Computed values

compound	symmetry	functional	formation energy per atom [eV per atom]
CuFeSe2	P-42m	revTPSS	-0.2